Relaxed structures from a DFT study of the gas-phase insertion MoOCl4 + SiHCl → MoO(SiHCl2)Cl3

They can include metastable forms and fragments. Learned potentials proposed many of the starting structures.

The reactants' complex (5 Cl, 1 H, 1 Mo, 1 O and 1 Si atoms, singlet), relaxed in ωB97X-D3(BJ):
9
pbc="F F F"
Mo 0.484 -0.591 -0.365
Cl 0.739 1.305 1.262
Cl 2.471 -1.064 0.644
Cl 0.947 -2.206 -1.895
Cl 0.574 0.841 -2.2
O -0.665 -1.502 0.37
Si -1.283 1.836 0.579
H -0.899 0.542 -0.419
Cl -2.368 0.838 2.024
